{"formula": "GeF₂", "sg": "Pnma, orthorhombic", "case": "+1.5% biaxial strain in the (001) plane, other dimensions held", "xc": "PBE+D3(BJ)", "electron effective mass m* [m_0]": 1.06}
{"formula": "CsRbSiBrI5", "sg": "Imm2", "case": "+2.4% biaxial strain in the (001) plane", "xc": "r2SCAN meta-GGA", "remark": "doubtful", "harmonic mean of the directional hole effective masses [m_0]": 0.936}
{"formula": "ordered Hf₀.₂₅Zr₀.₇₅O₂", "sg": "Pmm2, orthorhombic", "case": "+3% biaxial strain in the (001) plane, other dimensions held", "xc": "DFT (PBE)", "electron effective mass m* [m_0]": 0.81}
{"formula": "rock-salt InAs", "sg": "Fm-3m", "xc": "DFT (PBEsol)", "density of states within about 0.2 eV of the Fermi energy [states/eV per atom]": 0.564, "avg. Fermi velocity vF [10⁵ m/s]": 8.504}